Simulation summary

HSE06 predicts that orthorhombic LiCaBi in Pnma, #62 has an E_f of -0.93 eV atom⁻¹.

r2SCAN predicts that ScRu2 in P63/mmc has an E_f of -0.40 eV atom⁻¹.

r2SCAN predicts that hexagonal MnZnGa in P6_3/mmc, #194 has an E_f of -0.11 eV atom⁻¹.

r2SCAN+U gives monoclinic Zn2V4O9 in C2/c, #15 an E_f of -2.27 eV atom⁻¹.

r2SCAN predicts that tetragonal Au8Cd in I4/mmm, #139 has an E_f of -0.07 eV atom⁻¹.

r2SCANh gives orthorhombic Mg5Te4S in Immm, #71 an E_f of -1.12 eV atom⁻¹.

r2SCAN gives orthorhombic CaMg4Au in Pmma, #51 an E_f of -0.34 eV atom⁻¹.

r2SCAN+rVV10 gives monoclinic ZrNbSe4 in P2/m, #10 an E_f of -1.23 eV atom⁻¹.

r2SCAN predicts that orthorhombic Sr3Zr2O7 in Cmc2_1, #36 has an E_f of -3.48 eV atom⁻¹.

r2SCAN gives Mg2ZnS3 in Cc an E_f of -1.41 eV atom⁻¹.

r2SCAN gives α-Sn2P2O7 in P21/c an E_f of -2.04 eV atom⁻¹.

r2SCAN gives Fe2Co3Al in Cmmm an E_f of -0.32 eV atom⁻¹.